Calculated properties

Calculations on BP (Fmm2) with vdW-DF3-opt2 yield a highest Γ-point phonon frequency of the simulation cell of 960.2 cm^-1.

Calculations on Lu6WO12 (R-3) with r²SCAN+D3(BJ) yield a highest Γ-point phonon frequency of the simulation cell of 812.2 cm^-1.

With PBEsol, we obtain for KMgSb (P4/nmm) a highest Γ-point phonon frequency of the simulation cell of 266.0 cm^-1.

Calculations on SnO2 (Fddd) with PBEsol yield a highest Γ-point phonon frequency of the simulation cell of 724.8 cm^-1.